Simulation summary

Formula  Space group  Case  Theory  Remark  Net spin moment of the cell [μB]  Largest spin moment on one atom [μB]
NaAsS2  Cc  neutral sodium vacancy, supercell of 32 atoms  vdW-DF-cx  doubtful: the moment doesn't fit the electron count, so bands are partly filled on this k-mesh  0.629  0.130